DFT results

When Cs1 Nb1 Se2 Te2 Tl2 (Fmm2) is calculated with LDA (remark: doubtful: it includes the strain energy of another functional's geometry), the energy of mixing from CsTl2NbTe4 and CsTl2NbSe4 in the I-42m structure is -19.42 meV/atom.